Calculated properties

rVV10 gives cubic Laves phase LaRh₂ an average DOS within approximately ±0.2 eV of the Fermi level of 0.581 states/eV per atom.
SevenNet-l3i5+D3(BJ) (machine-learned potential) gives SbAsN₂O₂ [P1] a volume of 16.9 Å³ per atom.
r2SCAN meta-GGA predicts that La2Ru4SiGe3N2 [Amm2] has a volume of 17.1 Å³ per atom.
DFT (PBEsol) gives wurtz-kesterite Ag₂ZnSiS₄ (-3% uniaxial strain along [001]) a volume of 20.0 Å³ per atom.
r2SCAN+rVV10+SOC predicts that LaYNi4In2 [P-6m2] has a volume of 18.4 Å³ per atom.
r2SCAN meta-GGA gives VCuN [P4/nmm] (at 12 GPa) an a-axis lattice constant of 2.803 Å, a cell parameter along the c axis of 7.345 Å, a density of 7.394 g/cm^3, a mean nearest-neighbour distance of 1.948 Å and an average V-site bond length (5 nearest neighbors) of 1.989 Å.
DFT-LDA gives TiMoCu [P4/nmm] (-0.75% biaxial strain in the (100) plane) an average DOS within approximately ±0.2 eV of the Fermi level of 0.537 states/eV per atom.
r2SCAN+rVV10 predicts that CaCo₂O₆ [P3̄1m] (+2.25% uniaxial strain along [11-20], other dimensions held) has a near-EF spin polarization of -100 % and a maximum local spin moment of 1.103 Bohr magnetons.
DFT (PBEsol) gives Sn₄AsI₅ [C2/m] a lowest zone-center optical phonon frequency (negative if imaginary) of 28.63 1/cm.
HSE06 hybrid DFT gives CaZrB₄ [P6/mmm] a heat of formation of -0.61 eV per atom.
HISS gives MgCuZnCdSe₄ [I4̄] an average DOS within approximately ±0.4 eV of the Fermi level of 0.479 states/eV per atom and a ΔE_mix vs. I4̄2m MgCuZn₂Se₄ and I4̄2m MgCuCd₂Se₄ of 2.481 meV atom⁻¹.
DFT (PBEsol) gives MnNiIrSn [Pmmm] a lowest zone-center optical phonon frequency (negative if imaginary) of 110.0 1/cm.
r2SCAN meta-GGA predicts that CsRb2InBr4 [P2/m] has a heat of formation of -1.76 eV per atom.
HSE06+BSE gives SrMg₂Zr₂O₇ [Imm2] (on the lattice of SrMg2Ti2O7) an Eb (lowest direct exciton) of 0.589 eV, an energy of the lowest optically active exciton of 4.859 eV and a n(589 nm) with excitonic effects of 2.007.
r2SCAN meta-GGA predicts that YRh₂NiB [P4/mmm] has an average DOS within approximately ±0.2 eV of the Fermi level of 0.061 states/eV per atom.
r2SCANh gives GeSiO4 [Cmmm] (+2% biaxial strain in the (001) plane) a computed VBM–CBM gap of 4.72 eV.
HSE06 hybrid DFT predicts that ordered MgSn₀.₅Ge₀.₅P₂ [I4̄] has a computed VBM–CBM gap of 2.29 eV.
HSE06 hybrid DFT gives PdPt₂Sb₂ [R3̄m] (-1% uniaxial strain along [1-100]) a volume of 19.7 Å³ per atom.
AM05 predicts that ordered Sc₀.₅Al₀.₅N [R3̄m] (+4.5% shear strain between [1-100] and [11-20]) has a computed lowest direct band-gap energy E_dir of 2.386 eV.
r2SCAN meta-GGA predicts that Ta₅Pt [C2/m] (+1.5% biaxial strain in the (100) plane, other dimensions held) (remark: without LO-TO splitting) has a highest-frequency Γ mode without LO–TO splitting of 179 1/cm.
MACE-MPA-0+D3(BJ) (machine-learned potential) gives CsPdO₆I [P312] (remark: without LO-TO splitting) a highest-frequency Γ mode without LO–TO splitting of 593 1/cm.
r2SCAN meta-GGA predicts that SrMgAgZn [R3m] has a heat of formation of -0.20 eV per atom.
DFT-LDA gives Pd₂PtIn₃ [P3̄m1] a heat of formation of -0.50 eV per atom.
vdW-DF2 gives Ba₃MgO₄ [Pm3̄m] a volume of 20.9 Å³ per atom.
optB86b-vdW gives Cd5HgTe6 [P31m] (remark: doubtful: it includes the strain energy of another functional's geometry) a heat of formation of -0.31 eV per atom.
HSE06 hybrid DFT gives MgCd4O5 [I4/m] (-1% biaxial strain in the (100) plane) a computed lowest direct band-gap energy E_dir of 2.665 eV, a ΔE vs. the undeformed cell of 1.716 meV atom⁻¹ and an average of the two in-plane principal stresses (tension taken as positive) of -2.259 GPa.
r2SCAN meta-GGA predicts that Cd₄Co [I4/m] has an average DOS within approximately ±0.2 eV of the Fermi level of 0.370 states/eV per atom.
PET-OMat-S (machine-learned potential) predicts that Hf₂CrN [R3̄m] has a heat of formation of -0.66 eV per atom.
DFT-LDA gives Ni₂B [I4/mcm] (at 3 GPa) an average DOS within approximately ±0.2 eV of the Fermi level of 0.600 states/eV per atom.
DFT (PBEsol) predicts that Hf₂OS [P6₃/mmc] has an elastic stiffness constant C33 of 275.7 GPa, an elastic stiffness constant C44 of 117.8 GPa, a νH of 0.289, a polycrystalline longitudinal sound velocity of 5.070 km s⁻¹, a vt (polycrystal) of 2.763 km s⁻¹ and a Debye temperature derived from elastic moduli of 381.9 K.
SOGGA gives Ba₃Mg₂As₄ [C2/m] (at 1.5 GPa) a lowest zone-center optical phonon frequency (negative if imaginary) of 59.85 1/cm.
MACE-MPA-0 (machine-learned potential) gives Ba₃Ti₂Se₆ [I4/mmm] an elastic stiffness constant C44 of 14.06 GPa, a νH of 0.289, a polycrystalline longitudinal sound velocity of 3.587 km s⁻¹, a vt (polycrystal) of 1.954 km s⁻¹ and a Debye temperature derived from elastic moduli of 209.3 K.